{"formula": "ordered Hf0.5Ti0.5VO4", "sg": "#71", "xc": "GGA-PBEsol", "mean Hf–neighbor distance (6 nearest neighbors) [Å]": 2.051}
{"formula": "ordered Hf0.5Zr0.5Cl4", "sg": "#3", "xc": "PBE+D3(BJ)", "mean Hf–neighbor distance (6 nearest neighbors) [Å]": 2.477, "mean Zr–neighbor distance (6 nearest neighbors) [Å]": 2.502}
{"formula": "ordered Hf0.75Ti0.25O2", "sg": "#71", "xc": "GGA-PBEsol", "mean Hf–neighbor distance (6 nearest neighbors) [Å]": 2.070}
{"formula": "HfCl4", "sg": "#13", "xc": "PBE+D3(BJ)", "mean Hf–neighbor distance (6 nearest neighbors) [Å]": 2.478}
{"formula": "HfMoZrTi2N5", "sg": "#8", "xc": "r²SCAN", "mean Hf–neighbor distance (6 nearest neighbors) [Å]": 2.188, "mean Mo–neighbor distance (6 nearest neighbors) [Å]": 2.238}
{"formula": "HfTi2VO8", "sg": "#2", "xc": "GGA-PBEsol", "mean Hf–neighbor distance (6 nearest neighbors) [Å]": 2.057}
{"formula": "ordered Hf0.5Ti0.5GeO4", "sg": "#71", "xc": "GGA-PBE", "mean Hf–neighbor distance (6 nearest neighbors) [Å]": 2.069}
{"formula": "ordered Hf0.75Ti0.25Te2", "sg": "#10", "xc": "PBE+D3(BJ)", "mean Hf–neighbor distance (6 nearest neighbors) [Å]": 2.858}
{"formula": "Hf4Nb2C3N3", "sg": "#6", "xc": "GGA-PBEsol", "mean Hf–neighbor distance (6 nearest neighbors) [Å]": 2.254}
{"formula": "HfTi3O8", "sg": "Immm", "xc": "GGA-PBE", "mean Hf–neighbor distance (6 nearest neighbors) [Å]": 2.072}
{"formula": "ordered Hf0.5Ti0.5Te2", "sg": "#12", "xc": "PBE+D3(BJ)", "mean Hf–neighbor distance (6 nearest neighbors) [Å]": 2.842, "mean Ti–neighbor distance (6 nearest neighbors) [Å]": 2.782}
{"formula": "Hf2ZrS2Se2Te2", "sg": "C2", "xc": "r2SCAN+D3(BJ)", "mean Hf–neighbor distance (6 nearest neighbors) [Å]": 2.698, "mean Zr–neighbor distance (6 nearest neighbors) [Å]": 2.719}